Computed values

Q: What does rev-vdW-DF2//r2SCAN+rVV10 give for the reaction H(g) → H(surface) on initially clean NbN(100) after adsorption of 2.6 H atoms per nm² (surface unit cell of 0.78 nm²) (remark: not checked against measurements)?
A: The cumulative average reaction energy up to this coverage, starting from zero is -2.36 eV.

Task: estimate the harmonic transition-state theory on rev-vdW-DF2 result for the reaction AlH3(N(CH3)3)* → AlH2(N(CH3)3)* + H* on Al-terminated Al3Ta(110) precovered with 8.6 CH3O per nm² (1.4 nm² surface supercell) (remark: this method missed its lab check on clean surfaces' barriers; an adsorbed state may be short-lived; it may split as it lands; the layer has a lower arrangement that the search missed; the surface itself rearranges; the layer rearranges into a higher form than its reference, and a lower one may exist; only an estimate, as no saddle converged; may be too fast, as any rise to the separated fragments isn't counted).
Answer: log10 kf(200 °C) in s⁻¹ 4.2, log10 kf(300 °C) in s⁻¹ 5.2 and log10 kf(400 °C) in s⁻¹ 5.9

Q: What does rev-vdW-DF2 give for *MoOCl4 → *MoCl4 + *O on Mo(321) predosed with chlorine to 7.2 atoms nm⁻² (1.11 nm² surface supercell) (remark: this method missed its lab check on clean surfaces' barriers; the layer rearranges into a higher form than its reference, and a lower one may exist; an adsorbed state may be short-lived; it may split as it lands; further bonds break past the saddle)?
A: The Ea of the reverse step, with the products adsorbed apart as the reference is 1.46 eV.

Task: estimate the rev-vdW-DF2 result for CH3-precovered (5.6 nm⁻²), Al-terminated RuAl(100) with adsorbed RuCl2(CO)3 (1.07 nm² surface supercell) (remark: this method missed its lab check on clean surfaces; the layer rearranges into a higher form than its reference, and a lower one may exist).
Answer: adsorption energy ΔE_ads (exothermic negative) -2.73 eV

Q: What does PBEsol on rescaled r2SCAN geometries give for a free-standing (112) nanofilm (thickness 2.97 nm) of Al3Ti (I4/mmm, No. 139) (TiAl3-type structure, 13 atomic layers, 300 K, conduction along [11-1]) (remark: not checked against measurements; functionals differ widely on its moments)?
A: The conductance per unit width in the ballistic limit (Fermi energy shifted by -0.2 eV) is 16.6 G₀/nm, the conductance per unit width in the ballistic limit (Fermi energy shifted by -0.1 eV) is 14.9 G₀/nm, the conductance per unit width in the ballistic limit (Fermi energy shifted by +0.1 eV) is 13.1 G₀/nm and the conductance per unit width in the ballistic limit (Fermi energy shifted by +0.2 eV) is 12.2 G₀/nm.

Q: What does rev-vdW-DF2 give for H in a subsurface interstitial site below the Si-terminated (011) face of RhSi in the MnP structure (lattice axes b < a < c, H coverage 10.1 nm⁻² (8 atoms per cell), most weakly bound adatom in its most stable site between 2.15 and 4.3 Å deep, other adatoms remaining on the surface)?
A: The Δr_max of the host atoms (due to all H in the cell) is 0.29 Å and the substrate distortion energy E_dist per cell from all hydrogen atoms combined is 0.96 eV.

Q: What does r2SCAN give for a Ga atom (bonded to 3 O and 1 H; to 4 O without the defect; 1.45 Å from the defect) at an O vacancy holding one H (charge -1; as H on metal; the missing O was bonded to 2 Ga and 1 Zn; nearest metals Ga at 1.5 Å, Ga at 1.6 Å, Zn at 2.0 Å, Ga at 3.5 Å and Zn at 3.5 Å) in amorphous multicomponent oxide with In, Ga and Zn cations in a mole ratio of 1:3:2 (remark: such values missed their lab check; a learned potential made the glass; metals trap two of the electrons, and in HSE06 such forms are almost never as stable as charge +1)?
A: The C_Q(⁷¹Ga) is -15.6 MHz and the electric field gradient asymmetry parameter is 0.11.

Task: estimate the PBEsol on HSE06 geometries result for a pair made of a missing oxygen atom and a tungsten substitutional on hafnium in ordered Hf0.5Zr0.5O2 (Pc, No. 7) (polar orthorhombic phase, Hf and Zr in alternate (001) planes, charge 0, spin 1, on the O site with 2 Hf and 2 Zr at a mean 2.19 Å, about C1 symmetry, nucleus: Zr with 6 O at 2.04 to 2.36 Å, 3.3 Å from the atom with the most spin) (remark: not checked against measurements).
Answer: e²qQ/h (⁹¹Zr) -23.6 MHz

Task: estimate the ωB97M-V/SMD//B3LYP-D4 result for the SiH(SiH3)2-H + HO2⁻ reaction (aqueous Si-H oxidation, cluster model of Si) (1 mol L⁻¹ etchant, stepwise oxidation mechanism, no extra explicit waters) (remark: this method missed its lab check; with so few waters the separated reactants lie too high, so the etchant seems too reactive).
Answer: Gibbs free energy of the reactant complex relative to the separated reactants at 25 °C 23.7 kJ mol⁻¹, ΔG of the adduct intermediate with respect to the separate reactants at 25 °C -8.3 kJ mol⁻¹ and Gibbs free energy of the product complex relative to the separated reactants at 25 °C -424.2 kJ mol⁻¹

Q: What does harmonic transition-state theory on rev-vdW-DF2 give for CH3CH(CH3)OH* → CH3CH(CH3)O* + H* on Ir(111) at a MeCp precoverage of 1.9 nm⁻² (1.61 nm² surface supercell) (remark: this method missed its lab check on clean surfaces' barriers; may be too fast, as any rise to the separated fragments isn't counted)?
A: The log10 kf(200 °C) in s⁻¹ is 7.3, the log10 kf(300 °C) in s⁻¹ is 8.1 and the log10 kf(400 °C) in s⁻¹ is 8.6.

Q: What does r2SCAN+rVV10 give for a-ZrO2/a-Al2O3 interface with a nearby oxygen vacancy (5.4 Å into the amorphous ZrO2 from interface 1, total charge 0, reaction: the O vacancy + H2 → 2 H on its cations) (remark: one path at one site in one model; the H2 is bound to the site; not checked against measurements)?
A: The energy of the final state with respect to the neutral site plus free H2 is -1.67 eV.

Q: What does rev-vdW-DF2 give for the band of the O-H stretch of OH bonded to Ga (one mode per cell) at the reacting site after the step O-H* + O-ZnEt* → (O)2Zn* + C2H6 (earlier: ZnEt2 binds at O-H and loses Et as C2H6) on a-InGaZnO4 (6.9 OH/nm²) (1.2 nm² supercell) (remark: one small patch, and a learned potential made the glass; the product may have lower forms)?
A: The average length of the stretching bonds is 0.973 Å.

Q: What does RPBE-D3(0) on r2SCAN+rVV10 geometries give for one F atom on free-standing monolayer 1H-WSe2 with two Se vacancies, one in each face and as close as they can be (remark: r2SCAN+rVV10 missed the one such barrier measured; bonds of the sheet break open; only between two bound sites, not for getting free; leaving the opening costs more; partly strain, at r2SCAN+rVV10's lattice constant)?
A: The activation barrier for migration from the landing site through the 2D layer is 2.19 eV.

Task: estimate the PBEsol result for a random distribution of Ga on the Rh sublattice of Rh (Fm-3m, No. 225) (concentration of 12.0 per 100 host sites).
Answer: N(EF) 1.2 states/(eV atom)

Task: estimate the r2SCAN+rVV10//rev-vdW-DF2 result for the reaction Sc(Me-amd)Cp2* → Sc(cyclo[CCHCHCHCH])(Me-amd)(Cp)* + H* on Sc/Si-terminated ScSi(010) (axes c < a < b) (Me-amd: N,N'-dimethylacetamidinate) (remark: the same calculation in rev-vdW-DF2 missed its lab check; an adsorbate's ring lies on the surface, and has nearly left its metal).
Answer: forward barrier Ea,fwd, referenced to the adsorbed reactant 0.99 eV

Task: estimate the RPBE on r2SCAN+rVV10 geometries result for a shorted capacitor of polar (Pca21) ZrO2 (001) between W(110) electrodes (8 cation planes thick, bcc W strained to fit the film, abrupt single-domain model, polarization counted from cubic fluorite, with 1 O added for each outermost cation at its top interface, at the top electrode) (remark: the same calculation in r2SCAN+rVV10 missed its lab check; includes any change in the interface's bonding).
Answer: electron barrier with polarization pointing away from the electrode minus that with it pointing toward the electrode 0.52 eV